DFT results

diamond cubic silicon, substitutional thallium by DFT (r2SCAN) (remark: may be far off, from a poor partition) → Bader charge on Tl for defect charge state q = 0 -0.29 e, Bader charge on Tl for defect charge state q = -1 -0.38 e